Relaxed structures from a DFT study of these cases:
- W on Ga's site with added H near the interface of amorphous HfO2 on amorphous InGaZnO4
- W on Ga's site near the interface of amorphous HfO2 on amorphous InGaZnO4

They can include metastable forms and reference structures, such as a clean host or a free molecule. Learned potentials proposed many of the starting structures, and made any amorphous part.

A periodic cell (Ga19HHf40In20O160WZn20, charge +4), relaxed in r2SCAN:
261
Lattice="11 0 0 0 11 0 0 0 26.3517" pbc="T T T"
O 7.931 1.069 0.064
O 6.052 8.41 0.136
In 1.725 9.293 0.274
O 4.441 5.692 0.438
O 5.202 0.133 0.514
Ga 0.798 4.351 0.703
O 3.439 8.239 0.692
O 10.277 5.558 0.805
In 9.594 2.107 0.944
Zn 5.22 2.083 1.051
O 0.183 7.911 1.19
O 7.624 9.789 1.536
Zn 6.934 7.489 1.619
O 7.131 5.421 1.72
In 4.833 9.586 1.83
In 1.863 1.031 1.912
In 9.678 9.527 1.905
O 0.753 10.249 1.889
Zn 7.258 0.621 2.041
O 0.695 2.825 1.959
O 1.777 5.375 1.977
O 3.612 2.18 2.205
Ga 8.968 5.501 2.167
In 3.633 6.555 2.173
O 6.598 2.428 2.411
O 8.703 7.427 2.393
O 9.266 0.807 2.646
O 9.18 3.659 2.627
Ga 0.664 6.792 2.586
O 5.296 7.761 2.802
O 3.208 10.462 2.848
Zn 2.868 3.791 2.884
Zn 6.141 4.219 2.969
O 2.054 7.767 3.257
O 5.811 10.901 3.387
O 4.426 4.867 3.489
O 10.395 5.926 3.647
Ga 1.651 9.605 3.583
Zn 4.221 1.007 3.712
In 0.034 3.842 3.752
Zn 8.116 2.486 3.87
O 10.332 9.252 3.957
O 1.23 0.635 4.084
In 10.184 0.375 4.551
O 1.894 4.013 4.577
In 9.058 7.592 4.56
In 5.747 7.369 4.767
Ga 6.819 10.469 4.818
O 7.406 6.097 4.892
O 6.734 3.334 5.021
O 7.295 8.758 4.976
O 8.148 0.749 5.203
O 10.163 2.645 5.172
O 3.849 6.637 5.278
O 3.724 1.904 5.395
O 2.13 9.443 5.426
In 3.58 4.569 5.602
In 2.019 0.659 6.05
Zn 5.463 2.176 6.057
Ga 7.117 4.757 6.108
Ga 2.987 7.985 6.128
O 5.912 0.138 6.311
O 10.97 10.728 6.417
O 9.887 7.533 6.495
O 4.762 8.505 6.722
Zn 0.374 8.802 6.703
Ga 10.669 3.113 6.879
Ga 7.739 1.032 7.044
O 5.469 5.011 6.984
O 1.789 7.484 7.395
Ga 4.792 10.207 7.436
O 1.02 1.955 7.532
O 0.048 4.801 7.503
O 8.34 4.906 7.479
Ga 9.732 6.126 7.612
O 9.228 2.191 7.687
O 6.509 2.288 7.702
O 3.034 4.311 7.673
Zn 5.485 6.954 7.658
O 3.062 10.752 7.713
O 8.405 10.627 8.022
Zn 1.705 5.705 8.131
In 10.398 0.423 8.283
Ga 4.694 4.384 8.744
O 7.097 7.334 8.656
Zn 2.266 2.735 8.776
O 0.505 9.582 8.801
In 7.975 3.397 8.95
O 5.596 10.422 9.063
O 4.532 6.259 9.213
In 7.396 9.273 9.173
Ga 2.274 10.023 9.26
O 10.1 6.788 9.385
Zn 5.548 1.354 9.47
O 4.131 2.705 9.481
O 6.296 4.449 9.928
Ga 10.643 8.493 10.008
O 3.522 8.82 9.953
O 2.022 5.818 10.118
O 10.086 1.023 10.197
O 7.222 1.901 10.261
O 2.241 0.386 10.438
Ga 3.324 7.04 10.416
In 6.363 6.51 10.485
O 1.471 2.919 10.618
O 9.061 9.26 10.618
O 9.008 4.023 10.713
Ga 9.631 5.748 10.854
O 6.287 8.779 11.081
Ga 4.694 9.867 11.093
Zn 0.651 1.158 11.218
O 1.037 8.246 11.183
In 8.45 0.652 11.296
O 5.031 0.646 11.437
Ga 1.665 4.551 11.424
In 3.371 1.898 11.524
Zn 6.803 3.33 11.626
O 8.172 6.552 11.669
O 4.589 6.652 11.871
O 0.007 5.274 11.993
O 3.334 3.987 12.139
In 8.007 8.568 12.399
In 9.726 3.337 12.631
O 3.76 9.316 12.679
O 0.559 10.225 12.726
O 7.902 2.135 12.848
O 10.725 1.591 12.944
Ga 4.464 5.127 12.938
O 8.183 10.542 13.01
H 1.282 10.867 12.973
O 6.225 4.473 13.108
W 1.189 8.328 13.063
O 2.049 6.72 13.176
O 2.468 1.056 13.315
Zn 5.061 8.046 13.37
O 10.589 7.683 13.502
O 1.023 3.872 13.756
Zn 7.63 5.925 13.831
O 6.883 7.686 13.865
Zn 10.053 10.924 13.885
O 9.283 4.822 13.986
Hf 0.375 5.681 14.194
Zn 3.387 10.423 14.203
Hf 7.155 1.029 14.507
Hf 1.245 2.06 14.573
O 5.305 2.045 14.724
O 1.728 8.988 14.688
O 4.446 5.349 14.775
O 4.482 8.294 15.247
Hf 5.919 3.906 15.316
O 8.683 0.053 15.395
O 0.468 0.278 15.496
O 10.399 2.597 15.546
O 7.691 2.694 15.575
O 5.932 10.768 15.641
O 1.795 5.907 15.714
O 7.295 5.324 15.859
O 10.273 5.979 15.885
O 2.52 2.575 16.004
Hf 9.212 4.208 16.085
Hf 3.692 6.724 16.116
O 3.19 10.846 16.051
Hf 4.476 1.333 16.547
Hf 9.819 1.01 16.658
Hf 5.879 9.002 16.664
Hf 1.367 9.809 16.771
O 7.623 8.161 16.92
O 4.982 3.514 16.977
O 10.865 8.276 17.114
O 2.494 7.966 17.276
O 0.147 4.191 17.418
Hf 0.634 6.401 17.379
O 5.209 6.993 17.381
Hf 2.02 3.4 17.773
O 8.647 4.666 17.902
Hf 7.145 6.087 17.912
O 10.642 10.639 17.871
O 5.842 1.222 18.032
Hf 9.156 8.822 18.174
O 9.372 2.027 18.298
O 3.485 2.079 18.393
O 2.286 5.334 18.432
O 2.318 10.341 18.416
O 5.226 9.556 18.49
O 8.119 10.536 18.514
O 1.036 2.157 18.945
Hf 5.355 3.071 19.108
O 6.125 4.921 19.05
Hf 3.44 8.551 19.124
Hf 10.134 3.773 19.243
O 10.746 6.054 19.245
O 8.311 7.194 19.156
Hf 9.751 0.464 19.732
O 1.52 7.976 19.738
Hf 6.398 0.179 19.798
Hf 2.615 0.819 19.825
O 9.97 9.132 20.013
O 6.949 2.356 20.156
O 3.853 6.92 20.246
O 4.658 1.195 20.447
O 8.776 4.686 20.427
Hf 1.616 5.987 20.361
O 0.616 0.186 20.692
O 4.365 3.817 20.75
O 0.639 4.16 20.708
O 3.212 9.879 20.669
O 9.804 2.264 20.777
Hf 9.346 6.558 20.898
O 8.17 0.142 20.97
Hf 0.682 9.174 21.203
O 6.029 9.83 21.446
O 2.387 2.026 21.487
Hf 7.668 3.51 21.681
O 0.184 7.033 21.745
Hf 4.568 5.644 21.751
O 8.041 7.775 21.845
Hf 0.492 2.386 21.894
O 6.539 5.217 22.081
O 2.473 5.818 22.157
Hf 4.239 2.329 22.354
Hf 4.215 9.34 22.425
Hf 7.953 9.711 22.413
O 2.14 8.685 22.632
O 10.124 9.512 22.634
O 8.945 5.514 22.785
O 4.105 0.272 22.928
O 6.257 2.459 22.875
O 5.024 7.4 22.945
O 8.806 2.845 23.247
O 4.171 4.251 23.242
O 0.603 0.856 23.468
Hf 7.271 6.676 23.484
Hf 1.533 6.962 23.519
O 0.48 3.459 23.558
O 8.534 0.068 24.03
O 7.193 8.727 24.086
O 3.299 2.144 24.366
Hf 9.681 4.424 24.369
Hf 10.424 10.444 24.435
O 6.151 0.333 24.609
Hf 7.386 1.99 24.564
O 0.092 6.023 24.613
O 4.02 9.307 24.578
O 5.889 5.872 24.817
O 2.971 6.354 24.754
O 0.624 8.632 24.93
Hf 4.16 0.305 24.988
Hf 1.214 2.063 25.016
Hf 3.956 4.33 25.221
O 8.51 6.38 25.151
Hf 4.609 7.428 25.333
O 8.156 3.674 25.535
O 5.528 3.099 25.783
Hf 7.289 10.016 25.79
O 10.695 3.293 25.91
Hf 10.146 7.275 25.873
O 9.298 9.24 25.919
O 10.848 0.768 25.971
O 2.217 3.714 26.041
O 2.397 0.369 26.16
Zn 6.745 4.811 26.262

A periodic cell (Ga19HHf40In20O160WZn20, charge +4), relaxed in r2SCAN:
261
Lattice="11 0 0 0 11 0 0 0 26.3517" pbc="T T T"
O 7.935 1.081 0.076
O 6.08 8.43 0.127
In 1.739 9.318 0.29
O 5.212 0.132 0.524
O 4.431 5.741 0.457
Ga 0.845 4.362 0.731
O 3.468 8.281 0.703
In 9.602 2.145 0.949
O 10.344 5.597 0.858
Zn 5.243 2.077 1.034
O 0.207 7.96 1.148
O 7.649 9.801 1.538
O 7.205 5.463 1.623
Zn 6.988 7.524 1.611
In 1.895 1.058 1.936
In 4.87 9.588 1.862
In 9.706 9.559 1.895
O 0.756 10.299 1.889
O 0.73 2.849 1.991
O 1.834 5.386 2.004
Zn 7.281 0.626 2.066
O 3.656 2.187 2.221
Ga 9.001 5.523 2.228
In 3.642 6.62 2.225
O 8.783 7.466 2.337
O 6.597 2.442 2.435
Ga 0.667 6.802 2.521
O 9.268 0.856 2.66
O 9.214 3.68 2.66
Zn 6.163 4.274 2.752
O 5.371 7.754 2.807
Zn 2.943 3.809 2.904
O 3.227 10.467 2.861
O 2.014 7.846 3.165
O 5.87 10.871 3.416
O 4.53 4.899 3.471
Ga 1.647 9.639 3.595
Zn 4.269 0.978 3.714
O 10.463 5.947 3.656
In 0.101 3.866 3.796
Zn 8.11 2.494 3.857
O 10.325 9.289 3.966
O 1.241 0.628 4.103
O 7.654 5.966 4.545
In 9.102 7.605 4.531
In 10.195 0.399 4.57
O 1.995 4.003 4.607
In 5.787 7.148 4.759
Ga 6.842 10.362 4.856
O 3.677 6.788 4.995
O 7.268 8.63 5.061
O 8.169 0.664 5.217
O 10.219 2.637 5.197
O 6.85 3.195 5.194
O 3.744 1.76 5.405
O 2.066 9.434 5.473
In 3.67 4.758 5.56
Ga 7.27 4.805 5.917
In 2.034 0.652 6.076
Zn 5.417 2.171 6.097
Ga 2.98 7.988 6.138
O 5.974 0.074 6.359
O 5.63 5.57 6.361
O 9.884 7.549 6.513
O 10.977 10.767 6.463
Zn 0.381 8.814 6.686
O 4.719 8.453 6.783
Ga 10.658 3.07 6.921
Ga 7.728 1.045 7.021
O 0.081 4.774 7.437
O 8.311 4.944 7.45
O 1.814 7.431 7.44
Ga 4.851 10.142 7.456
O 1.012 1.939 7.617
O 3.3 4.433 7.615
Ga 9.776 6.091 7.572
O 9.178 2.213 7.734
Zn 5.461 6.917 7.746
O 3.149 10.775 7.748
O 6.42 2.214 7.77
Zn 1.764 5.585 8.041
O 8.444 10.658 8.023
In 10.403 0.431 8.35
O 7.071 7.286 8.77
O 0.536 9.546 8.797
In 7.801 3.449 8.906
In 7.624 9.168 9.064
O 5.749 10.326 9.099
Zn 2.081 2.225 9.154
Ga 2.304 9.982 9.219
Ga 4.234 4.462 9.257
O 4.481 6.383 9.34
O 10.161 6.676 9.349
Zn 5.494 1.394 9.46
O 3.955 2.626 9.652
O 3.566 8.832 9.939
O 6.094 4.458 9.999
Ga 10.793 8.344 9.975
O 2.308 5.401 10.099
O 2.191 0.423 10.312
O 10.115 0.937 10.303
O 7.136 1.934 10.293
Ga 3.068 7.082 10.49
In 6.273 6.537 10.588
O 9.167 9.077 10.554
O 8.897 3.978 10.679
Ga 9.583 5.68 10.807
Ga 4.907 9.831 10.789
O 1.369 2.725 10.941
O 1.269 7.957 11.039
In 8.379 0.672 11.287
O 6.227 8.68 11.417
O 4.992 0.503 11.466
Zn 0.651 0.761 11.459
Ga 1.674 4.396 11.589
O 8.146 6.49 11.64
In 3.381 1.806 11.678
Zn 6.848 3.393 11.661
O 10.978 5.193 11.915
O 4.453 6.745 12.012
O 3.437 3.923 12.172
In 9.823 3.263 12.535
In 8.396 8.471 12.467
O 0.24 9.968 12.498
O 3.067 9.22 12.64
O 7.927 2.139 12.849
H 3.497 8.356 12.752
Ga 4.458 5.146 12.977
W 1.079 8.422 13.046
O 8.187 10.501 12.96
O 10.731 1.505 13.05
O 6.246 4.543 13.123
O 1.933 6.726 13.203
O 10.451 7.568 13.31
Zn 5.54 8.03 13.292
O 2.55 1.007 13.411
O 1.076 3.853 13.678
Zn 7.741 5.851 13.828
Zn 10.049 10.858 13.907
O 9.339 4.707 13.96
O 7.255 7.685 13.989
Hf 0.352 5.679 14.141
Zn 3.297 10.343 14.254
Hf 7.167 1.028 14.494
Hf 1.247 2.02 14.567
O 5.324 2.051 14.698
O 4.429 5.318 14.809
O 1.47 8.892 14.753
O 4.498 8.414 14.905
Hf 5.922 3.9 15.33
O 8.669 0.017 15.389
O 0.449 0.248 15.5
O 10.445 2.593 15.578
O 7.717 2.658 15.598
O 5.91 10.783 15.614
O 1.783 5.887 15.705
O 7.32 5.296 15.843
O 10.265 5.988 15.848
Hf 3.61 6.872 15.864
O 2.517 2.534 16.011
Hf 9.238 4.198 16.087
O 3.174 10.776 16.093
Hf 4.468 1.314 16.535
Hf 9.786 1.02 16.648
Hf 5.865 9.003 16.617
Hf 1.306 9.809 16.821
O 7.597 8.19 16.945
O 4.985 3.455 16.965
O 5.166 7.019 17.099
O 2.505 7.989 17.231
O 10.839 8.265 17.171
O 0.129 4.211 17.408
Hf 0.626 6.385 17.369
Hf 2.009 3.4 17.765
O 8.646 4.7 17.894
Hf 7.144 6.101 17.861
O 10.61 10.657 17.877
O 5.812 1.199 18.036
Hf 9.129 8.833 18.204
O 9.365 2.048 18.29
O 3.471 2.085 18.401
O 5.203 9.509 18.43
O 2.273 10.35 18.45
O 2.238 5.314 18.465
O 8.103 10.559 18.541
O 1.021 2.19 18.958
O 6.071 4.956 18.958
Hf 5.339 3.081 19.096
Hf 3.425 8.557 19.111
Hf 10.131 3.793 19.25
O 10.73 6.057 19.248
O 8.291 7.194 19.155
Hf 9.747 0.491 19.736
O 1.508 7.985 19.732
Hf 6.41 0.214 19.818
Hf 2.619 0.831 19.842
O 9.95 9.155 20.03
O 6.943 2.378 20.139
O 3.859 6.927 20.22
O 8.751 4.695 20.415
Hf 1.598 5.995 20.365
O 4.657 1.216 20.457
O 0.611 0.205 20.703
O 4.383 3.835 20.75
O 0.608 4.183 20.743
O 3.243 9.89 20.655
O 9.801 2.284 20.774
Hf 9.338 6.559 20.895
O 8.176 0.185 20.992
Hf 0.672 9.184 21.205
O 6.045 9.85 21.434
O 2.388 2.051 21.492
Hf 7.668 3.521 21.685
O 0.173 7.056 21.747
Hf 4.562 5.666 21.752
O 8.045 7.786 21.842
Hf 0.489 2.392 21.901
O 6.538 5.23 22.074
O 2.475 5.847 22.156
Hf 4.244 2.348 22.366
Hf 4.229 9.351 22.418
Hf 7.97 9.724 22.412
O 2.145 8.708 22.616
O 10.127 9.531 22.639
O 8.942 5.518 22.781
O 4.119 0.282 22.928
O 6.268 2.47 22.879
O 5.047 7.419 22.914
O 8.826 2.851 23.23
O 4.172 4.27 23.25
O 0.62 0.872 23.477
Hf 7.267 6.694 23.474
Hf 1.538 6.994 23.526
O 0.495 3.47 23.567
O 8.545 0.09 24.032
O 7.21 8.743 24.078
O 3.318 2.148 24.369
Hf 9.715 4.422 24.351
Hf 10.441 10.46 24.444
O 6.158 0.346 24.615
Hf 7.414 1.981 24.558
O 0.088 6.047 24.605
O 4.022 9.313 24.573
O 5.875 5.89 24.806
O 2.976 6.386 24.751
O 0.637 8.655 24.926
Hf 4.167 0.308 24.991
Hf 1.236 2.078 25.031
Hf 3.991 4.364 25.24
O 8.502 6.366 25.16
Hf 4.609 7.45 25.37
O 8.216 3.646 25.535
O 5.559 3.134 25.794
Hf 7.302 10.031 25.795
O 10.733 3.327 25.93
Hf 10.142 7.284 25.877
O 9.304 9.253 25.905
O 10.846 0.796 25.97
O 2.255 3.725 26.053
O 2.406 0.395 26.167
Zn 6.846 4.862 26.175

A periodic cell (Ga19HHf40In20O160WZn20, charge +2, net moment 2 μB), relaxed in r2SCAN:
261
Lattice="11 0 0 0 11 0 0 0 26.3517" pbc="T T T"
O 7.876 1.04 0.059
O 6.054 8.4 0.101
In 1.724 9.318 0.233
O 4.386 5.702 0.435
O 5.187 0.084 0.466
Ga 0.877 4.339 0.718
O 3.439 8.27 0.664
In 9.535 2.162 0.886
O 10.387 5.6 0.887
Zn 5.233 2.02 0.984
O 0.214 7.965 1.123
O 7.634 9.771 1.534
Zn 6.986 7.506 1.582
O 7.191 5.436 1.667
In 4.846 9.565 1.821
In 1.894 1.043 1.906
In 9.703 9.559 1.857
O 0.751 10.296 1.856
O 0.763 2.841 1.986
O 1.846 5.364 1.996
Zn 7.264 0.591 2.064
O 3.667 2.159 2.198
Ga 9.001 5.511 2.228
In 3.634 6.606 2.183
O 8.789 7.454 2.307
O 6.611 2.42 2.36
Ga 0.656 6.773 2.479
O 9.249 0.87 2.648
O 9.229 3.666 2.636
Zn 6.17 4.219 2.817
O 5.358 7.739 2.774
O 3.214 10.447 2.841
Zn 2.952 3.782 2.89
O 1.997 7.821 3.143
O 5.858 10.852 3.407
O 4.524 4.891 3.47
O 10.464 5.933 3.648
Ga 1.633 9.613 3.574
Zn 4.253 0.949 3.704
Zn 8.135 2.453 3.816
In 0.108 3.848 3.782
O 10.328 9.29 3.933
O 1.234 0.604 4.096
O 7.672 5.961 4.521
In 9.113 7.601 4.505
In 10.193 0.382 4.573
O 2.001 3.98 4.592
In 5.789 7.131 4.719
Ga 6.837 10.352 4.851
O 3.682 6.797 4.996
O 7.271 8.617 5.013
O 6.812 3.215 5.073
O 8.178 0.641 5.234
O 10.21 2.622 5.183
O 3.753 1.734 5.394
In 3.666 4.768 5.545
O 2.06 9.412 5.458
Ga 7.278 4.782 5.876
In 2.032 0.627 6.071
Zn 5.444 2.147 6.066
Ga 3.006 7.993 6.159
O 5.655 5.567 6.333
O 5.986 0.074 6.351
O 9.927 7.523 6.467
O 10.96 10.752 6.487
Zn 0.397 8.811 6.68
O 4.746 8.471 6.762
Ga 10.655 3.038 6.915
Ga 7.742 0.984 7.061
O 0.101 4.751 7.388
O 8.343 4.903 7.394
O 1.82 7.426 7.442
Ga 9.792 6.071 7.527
Ga 4.874 10.146 7.484
O 1.01 1.913 7.611
O 3.288 4.425 7.582
O 6.469 2.236 7.725
Zn 5.62 6.972 7.686
O 3.152 10.772 7.719
O 9.204 2.174 7.761
Zn 1.766 5.581 8.043
O 8.449 10.614 8.089
In 10.403 0.398 8.415
O 7.221 7.292 8.716
O 0.607 9.545 8.82
In 7.83 3.469 8.907
Zn 2.109 2.291 9.1
O 5.719 10.401 9.094
Ga 4.25 4.515 9.215
O 4.551 6.422 9.214
Ga 2.374 10.026 9.24
O 10.271 6.608 9.301
In 7.568 9.215 9.258
Zn 5.513 1.381 9.425
O 3.978 2.671 9.594
Ga 10.915 8.246 9.913
O 6.119 4.481 9.988
O 3.628 8.887 9.961
O 2.415 5.4 10.089
O 2.186 0.48 10.306
O 7.138 2.022 10.289
O 10.048 0.846 10.4
Ga 3.219 7.105 10.444
In 6.346 6.561 10.534
O 9.047 3.959 10.62
O 9.359 8.981 10.633
Ga 9.646 5.683 10.793
O 1.339 2.789 10.872
O 1.399 7.909 11.043
O 6.494 8.782 11.117
Ga 4.884 9.841 11.072
O 5.103 0.646 11.383
In 8.247 0.725 11.359
Zn 0.661 0.925 11.482
In 3.433 1.845 11.589
Ga 1.688 4.423 11.6
O 8.193 6.431 11.636
Zn 6.703 3.372 11.697
H 10.435 9.83 11.705
O 0.046 5.318 11.934
O 4.558 6.725 11.858
O 3.437 3.917 12.193
O 0.094 10.016 12.42
In 9.776 3.266 12.527
In 8.335 8.465 12.479
O 4.023 9.338 12.699
O 7.862 2.188 12.916
Ga 4.424 5.227 12.916
W 1.128 8.277 12.977
O 8.118 10.526 13.006
O 6.155 4.535 13.143
O 10.72 1.568 13.155
O 2.568 1.001 13.279
O 10.456 7.596 13.375
Zn 5.344 8.164 13.425
O 2.123 6.591 13.485
O 1.093 3.853 13.603
Zn 7.711 5.802 13.742
O 7.081 7.612 13.833
Zn 10.085 10.824 13.926
O 9.375 4.669 13.992
Zn 3.364 10.378 14.147
Hf 0.288 5.645 14.182
Hf 1.387 2.06 14.512
Hf 7.315 1.026 14.66
O 1.852 8.801 14.726
O 4.29 5.529 14.757
O 5.571 2.264 15.08
O 4.658 8.282 15.289
O 0.544 0.261 15.424
Hf 5.685 4.237 15.433
Hf 3.036 7.097 15.38
O 8.825 10.911 15.427
O 8.329 2.412 15.729
O 7.344 5.235 15.68
O 5.978 10.836 15.691
O 2.812 2.615 15.851
O 0.001 2.772 15.915
O 1.655 5.609 15.867
O 10.216 6.029 15.894
O 3.223 10.779 16.012
Hf 9.175 4.287 16.223
Hf 9.908 1.163 16.585
Hf 4.464 1.266 16.554
Hf 1.256 9.777 16.748
Hf 5.837 9.037 16.776
O 7.502 8.035 16.929
O 2.356 7.876 17.148
O 10.774 8.273 17.128
O 5.367 4.283 17.343
Hf 1.75 3.385 17.506
Hf 0.573 6.43 17.484
O 10.864 4.352 17.646
O 5.045 7.397 17.841
O 10.502 10.64 17.799
O 5.827 1.473 18.022
O 8.292 4.636 17.965
Hf 6.74 6.119 18.164
Hf 9.016 8.754 18.156
O 9.295 1.985 18.308
O 3.447 2.293 18.263
O 2.233 10.307 18.341
O 5.085 9.924 18.488
O 7.945 10.415 18.524
O 2.095 5.17 18.566
O 0.999 2.036 18.694
Hf 3.525 8.513 19.028
Hf 5.207 3.217 19.167
O 8.104 7.198 19.218
Hf 9.834 3.765 19.322
O 10.568 6.152 19.317
Hf 6.306 0.261 19.75
Hf 9.676 0.409 19.661
Hf 2.542 0.863 19.71
O 5.826 5.302 19.697
O 1.64 7.791 19.683
O 9.973 9.034 19.953
O 6.831 2.493 20.161
O 4.546 1.277 20.363
Hf 1.375 5.789 20.401
O 8.618 4.759 20.531
O 0.528 0.187 20.618
O 4.257 7.595 20.637
O 2.998 9.935 20.601
O 0.403 4.06 20.735
O 9.693 2.196 20.768
O 4.157 3.832 20.793
O 8.1 0.17 20.91
Hf 9.244 6.655 20.941
Hf 0.775 9.14 21.06
O 2.265 2.02 21.396
O 5.98 9.924 21.424
Hf 4.67 5.722 21.598
Hf 7.525 3.527 21.747
O 0.148 7.035 21.749
Hf 0.375 2.247 21.893
O 7.911 7.826 21.858
O 2.546 5.946 21.995
Hf 4.121 2.339 22.333
O 6.514 5.2 22.277
Hf 4.178 9.229 22.256
Hf 7.895 9.776 22.391
O 2.08 8.694 22.596
O 10.079 9.559 22.557
O 4.025 0.224 22.835
O 6.155 2.413 22.875
O 8.957 5.635 22.857
O 5.086 7.385 23.077
O 4.15 4.292 23.212
O 8.708 2.895 23.263
O 0.606 0.817 23.452
O 0.408 3.404 23.529
Hf 1.528 6.974 23.472
Hf 7.247 6.721 23.561
O 8.513 0.112 24.005
O 7.252 8.758 24.108
O 3.263 2.118 24.299
Hf 9.692 4.414 24.356
Hf 10.394 10.418 24.375
O 3.96 9.261 24.5
O 6.118 0.298 24.562
Hf 7.305 1.986 24.586
O 0.089 6.02 24.599
O 2.948 6.34 24.708
Hf 4.122 0.236 24.868
O 5.888 5.837 24.875
O 0.611 8.623 24.881
Hf 1.204 2.058 25.01
Hf 4.003 4.343 25.182
O 8.485 6.335 25.261
Hf 4.58 7.418 25.311
O 8.247 3.588 25.627
O 5.574 3.058 25.72
Hf 7.268 10.017 25.788
O 10.791 0.799 25.921
O 10.748 3.339 25.927
Hf 10.151 7.269 25.871
O 9.299 9.245 25.901
O 2.264 3.684 26.015
O 2.38 0.383 26.114
Zn 6.871 4.837 26.219
